First-principles data

DFT-HSE06 gives ordered Sr$_{0.75}$Ca$_{0.25}$Ag$_2$ (Cm) a V/N of 25.9 Å³/atom.

DFT (LDA) predicts that double perovskite TaAlSr$_2$O$_6$ (Fm$\bar{3}$m) has a formation energy from the elements of -3.53 eV/atom.

vdW-DF-cx gives PbLaS2F (P4/nmm) a V/N of 23.6 Å³/atom.

optB86b-vdW predicts that Pb$_5$C$_2$Ge$_3$ (Cm) (remark: doubtful: it includes the strain energy of another functional's geometry) has a formation energy from the elements of 0.83 eV/atom.

DFT-PBEsol gives W$_2$ScCuO$_8$ (C2/c) a formation energy from the elements of -2.28 eV/atom.

DFT-r2SCAN gives SnAuSb$_2$ (Cmmm) (at 2 GPa) a lowest zone-centre optic mode frequency (negative when imaginary) of 64.33 cm⁻¹.

DFT-HSE06 predicts that AlIn$_2$P$_2$As (P3m1) (-4.5% biaxial strain in (0001), no Poisson relaxation) has a theoretical minimum direct band gap of 2.149 eV.

DFT-PBEsol gives AcLiPH (P4/nmm) (remark: without LO-TO splitting) a highest-frequency Γ mode without LO–TO splitting of 962 cm⁻¹.